When the (21-30) face of ZrGa2 (P63/mmc) is calculated with DFT (r2SCAN), the surface energy σ is 1.4 J/m². When ScCdSbTe (P4/mmm) is calculated with r2SCAN+rVV10, the volume is 27 Å³ per atom. When Ca2InThTe4 (I4/mmm) is calculated with r2SCAN+rVV10, the E_form is -1.3 eV per atom. We ran r2SCAN+rVV10 on the (01-18) face of KNa3Li2Sb2 (R-3m) and found that its surface energy σ is 0.5 J/m².